Computed values

With GGA-PBE, we obtain for a trigonal HfWN$_{2}$(10$\bar{1}$0) slab (P$\bar{3}$m1, #164) (7.6 Å slab) a density of states within about 0.2 eV of the Fermi energy of 0.281 states/eV per atom.

Calculations on hexagonal WRh$_{3}$ (P6$_{3}$/mmc, #194) with GGA-PBEsol yield a density of states within about 0.2 eV of the Fermi energy of 0.773 states/eV per atom.

Calculations on an orthorhombic CoNiSi$_{2}$(1 1 0) slab (Pmm2, #25) (6.5 Å slab) with GGA-PBEsol yield a density of states within about 0.2 eV of the Fermi energy of 0.607 states/eV per atom, a spin polarisation of the electronic states near the Fermi level of -0.79 % and a largest atomic spin magnetic moment of 0.060 μ_B.

With r²SCAN, we obtain for a hexagonal ScCd$_{3}$(0001) slab (P6$_{3}$/mmc, #194) (9.6 Å slab) (remark: doubtful) a density of states within about 0.2 eV of the Fermi energy of 0.606 states/eV per atom.

Calculations on the (110) surface of rock-salt YSb (Fm-3m) (10.8 Å film) with r²SCAN yield a density of states within about 0.2 eV of the Fermi energy of 0.286 states/eV per atom.

Calculations on the (110) surface of Mn2CdSi (P4/mmm) (7.7 Å film) with RPBE yield a density of states within about 0.2 eV of the Fermi energy of 0.731 states/eV per atom, a spin polarisation of the electronic states near the Fermi level of -28.46 % and a largest atomic spin magnetic moment of 2.974 μ_B.

Calculations on a tetragonal TaSTe(0 0 1) slab (I$\bar{4}$m2, #119) (10.4 Å slab) with GGA-PBEsol yield a density of states within about 0.2 eV of the Fermi energy of 0.335 states/eV per atom.

With GGA-PBEsol, we obtain for the (100) surface of CaZn2Ge2 (P4/nmm) (6.3 Å film) a density of states within about 0.2 eV of the Fermi energy of 0.420 states/eV per atom.

Calculations on a tetragonal Co$_{2}$B(1 0 1) slab (I4/mcm, #140) (4.8 Å slab) with GGA-PBEsol yield a density of states within about 0.2 eV of the Fermi energy of 1.252 states/eV per atom, a spin polarisation of the electronic states near the Fermi level of -66.23 % and a largest atomic spin magnetic moment of 1.162 μ_B.

With GGA-PBEsol, we obtain for a trigonal Fe$_{2}$Ni(10$\bar{1}$1) slab (P$\bar{3}$m1, #164) (9.9 Å slab) a density of states within about 0.2 eV of the Fermi energy of 1.198 states/eV per atom, a spin polarisation of the electronic states near the Fermi level of -62.65 % and a largest atomic spin magnetic moment of 2.789 μ_B.

With r²SCAN, we obtain for an orthorhombic AgCuAl(0 1 0) slab (Imm2, #44) (7.9 Å slab) a density of states within about 0.2 eV of the Fermi energy of 0.305 states/eV per atom.

Calculations on a trigonal Co$_{2}$NiSi$_{6}$(11$\bar{2}$0) slab (P$\bar{3}$m1, #164) (3.8 Å slab) with r²SCAN yield a density of states within about 0.2 eV of the Fermi energy of 0.438 states/eV per atom.

With LDA, we obtain for TiGeSi (C2/c) a density of states within about 0.2 eV of the Fermi energy of 0.353 states/eV per atom.

With GGA-PBEsol, we obtain for a cubic TaAg$_{3}$(1 1 1) slab (Pm$\bar{3}$m, #221) (9.6 Å slab) a density of states within about 0.2 eV of the Fermi energy of 1.588 states/eV per atom.

With rev-vdW-DF2, we obtain for a 2D slab of monoclinic ZrSnS$_{2}$Se$_{2}$ (Cm, #8) (2 ML) a density of states within about 0.2 eV of the Fermi energy of 0.164 states/eV per atom.

With LDA, we obtain for a sheet of TiPtSTe3 (Pm) (2 layers) a density of states within about 0.2 eV of the Fermi energy of 0.256 states/eV per atom.